First-principles data

We ran r²SCAN+rVV10 on the (0001) surface of hexagonal (P-3m1) La2O3 (with water at a chemical potential of -1.0 eV from a free molecule's energy at 0 K, lowest termination found) (remark: not checked against measurements) and found that its specific surface energy is 0.97 J/m^2 and its water coverage is 0 H2O per nm².